Calculated properties

HSE06 ΔSCF on r2SCAN+rVV10 geometries gives a Cl atom (bonded to Al) of intact adsorbed AlCl3 on F/a-HfO$_2$ at 6.7 F atoms nm⁻² (coverage 0.84 × 10¹⁴ cm⁻²) (remark: its lab check passed, but had no case like this; one small patch, and a learned potential made the glass; the surface is metastable, as it has a lower form) a core-level Cl 2p3/2 binding energy (from the vacuum level of the adsorbate-free surface, calibrated to one measured line) of 205.63 eV.
PBEsol ΔSCF on r2SCAN+rVV10 geometries gives a Cl atom (bonded to Ge of the surface) of the adsorbed product of the step Ge-H* + BCl3 → Ge-Cl* + BHCl2 on Ge(100)-(2×1):H with H–Ge–Ge–H dimers (coverage 0.78 × 10¹⁴ cm⁻²) (remark: the product may have lower forms) a core-level Cl 2p3/2 binding energy (from the vacuum level of the adsorbate-free surface, calibrated to one measured line) of 203.08 eV.